Simulation summary

monoclinic SrGeSb2O8 (C2/m) | LAK | conduction-band effective mass: 0.38 m_0
hexagonal titanium cobalt germanide TiCoGe (P-62m), -0.8% axial strain in the [0001] direction | PBEsol | volume: 13.2 Å³/atom
tetragonal molybdenum nickel silicide MoNi5Si6 (P4mm) | HSE06 | heat of formation: -0.43 eV atom⁻¹
monoclinic Pb4CdS2Te3 (Cm), at 4 GPa | PBEsol | volume: 26.8 Å³/atom
monoclinic intermetallic PdPt2Al4 (C2/m) | SevenNet-0 (machine-learned potential) | heat of formation: -0.82 eV atom⁻¹
triclinic In3Ga3NP4As (P1), under biaxial strain of -0.75% in the (010) plane | PET-OMAD-S+D3(BJ) (machine-learned potential) | volume: 20.4 Å³/atom
orthorhombic intermetallic RuNiCu5Al (Pmm2), at 2 GPa | r2SCAN | lattice parameter a: 4.151 Å | unit-cell parameter b: 5.141 Å | length of lattice vector c: 4.430 Å | volumetric mass density: 8.862 g/cc | ⟨dNN⟩: 2.496 Å | shortest Al–X distance (X in the first shell): 2.530 Å
AgBC4P4 (P-43m) | r2SCAN | E_onset (α = 10 μm⁻¹): 3.368 eV | reflectance R at λ = 589 nm: 15.08 % | index of refraction at 589 nm: 2.270 | imaginary refractive index (589 nm): 0.000 | index of refraction at 193 nm: 1.005 | imaginary refractive index (193 nm): 0.405
cubic intermetallic KAl6 (Pm-3m) | PBEsol | DOS near EF (about ±0.2 eV): 0.605 states/eV per atom | elastic constant C11: 60.05 GPa | elastic constant C12: 15.79 GPa | elastic constant C44: -0.09 GPa
orthorhombic intermetallic NiCuAl2 (Imm2) | PBEsol | DOS near EF (about ±0.2 eV): 0.383 states/eV per atom | ⟨vF⟩: 6.685 10⁵ m/s
TaNb10 (C2/m), +1.5% biaxial strain in the (001) plane | PET-OMat-S (machine-learned potential) | volume: 18.4 Å³/atom
trigonal In3Al3P5Sb (P3m1) | PBEsol | heat of formation: -0.27 eV atom⁻¹
C15H15N3O2 (P-1), at 3 GPa | HISS | calculated electronic band gap: 1.96 eV
1T-HfSe2, +3% axial strain in the [0001] direction | MN12-SX | conduction-band effective mass: 0.52 m_0
W2RuCo2Si4 (P3m1) | r2SCAN (remark: doubtful: the gap is so narrow that the bands may be inverted) | conduction-band effective mass: 0.97 m_0
trigonal HgCdSSe (P3m1) | PET-OMat-S (machine-learned potential) | elastic constant C44: 13.47 GPa | VRH Poisson's ratio: 0.348 | longitudinal acoustic velocity (polycrystalline average): 3.288 km/s | transverse sound velocity vt of the polycrystalline aggregate: 1.587 km/s | Debye temperature from elastic constants: 173.9 K
YAg2Ga2 (I4/mmm), at 2.5 GPa | SCAN+rVV10 | DOS near EF (about ±0.2 eV): 0.482 states/eV per atom
Mg4RhNi2Ag (R-3m) | SCAN (remark: doubtful: it includes the strain energy of another functional's geometry) | heat of formation: -0.27 eV atom⁻¹
tetragonal intermetallic RhCo4 (I4/m) | BEEF-vdW | magnetization M: 1.52 μB per atom
tetragonal intermetallic MnAl (P4/mmm), -1.5% axial strain in the [110] direction | PBEsol | DOS near EF (about ±0.2 eV): 0.540 states/eV per atom | ⟨vF⟩: 4.720 10⁵ m/s | electron spin polarization in an energy window around EF: -37.66 % | largest single-site spin moment (m_max): 2.258 μB | strain energy: 1.125 meV atom⁻¹ | stress along the uniaxial loading direction (positive for tension): -2.084 GPa [experimental value: unstrained MnAl (τ, P4/mmm): ordered moment = 1.94 μB (for Mn)]
chalcopyrite ZnSiP2 (I-42d), +0.8% biaxial strain in the (001) plane | r2SCAN | conduction-band effective mass: 0.36 m_0 [experimental value: unstrained ZnSiP2 (I-42d): electron mass = 0.4 m_e (single crystal)]
tetragonal ordered AlAs0.8P0.2 (I-4) | RPA@r2SCAN | heat of formation: -0.69 eV atom⁻¹
tetragonal intermetallic Ti6MnCo (I4/mmm) | PBEsol | heat of formation: -0.17 eV atom⁻¹
PtCoGa (C2/m) | MACE-MPA-0 (machine-learned potential) (remark: without LO-TO splitting) | highest optical phonon frequency at Γ: 186 1/cm